clean surface of InGaZnO4 in the amorphous phase, F atom (in CF; bonded to C) of reacted CF2 (split into CF (on Ga and O) and F (on Ga and Zn)), coverage 0.86 per nm² / HSE06 ΔSCF on r²SCAN+rVV10 geometries (remark: not checked against measurements; one small patch, and a learned potential made the glass; other products may be lower; less sure, as electrons probably drifted into a level that the hole pulls down) / core-level F 1s binding-energy shift (relative to F bonded to C in gaseous CF2) -1.31 eV
gaseous Ru(acac)3⁺, triplet, cation of: tris(acetylacetonato)ruthenium / ωB97X-D3(BJ) / Hirshfeld charge on the Ru atom 0.76 e / least positive Hirshfeld charge on one acetylacetonato ligand 0.07 e / most positive Hirshfeld charge on one acetylacetonato ligand 0.08 e / Hirshfeld spin population on the Ru atom 1.44 / lowest Hirshfeld spin population on one acetylacetonato ligand 0.17 / highest Hirshfeld spin population on one acetylacetonato ligand 0.21
gas-phase oxidative addition CoCp(CO) + H2 → CoH2Cp(CO) / transition-state theory with Eckart tunneling on CCSD(T)//ωB97X-D3(BJ) (remark: the same calculation in ωB97M-V missed its lab check on rates; a large T1 diagnostic; needs a change of spin, so may be far slower; overstated, as the saddle lies below the reactants; may be far slower at low pressure; a path in another spin may be far faster; its basis overbinds saddles with such heavy atoms, so the barrier is probably too low) / log10 of the rate constant in cm³ molecule⁻¹ s⁻¹ (100 °C, singlet path, high-pressure limit) -8.8 / log10 of the rate constant in cm³ molecule⁻¹ s⁻¹ (200 °C, singlet path, high-pressure limit) -8.8 / log10 of the rate constant in cm³ molecule⁻¹ s⁻¹ (300 °C, singlet path, high-pressure limit) -8.7 / log10 of the rate constant in cm³ molecule⁻¹ s⁻¹ (400 °C, singlet path, high-pressure limit) -8.7
HCHO adsorbed on the Mo(111) surface / rev-vdW-DF2 / zero-point energy change on adsorption 0.06 eV / net Bader charge on the adsorbate -0.96 e / work function change on adsorption (one adsorbate per 1.2 nm²) -0.08 eV / highest harmonic wavenumber of the adsorbate 2946 cm-1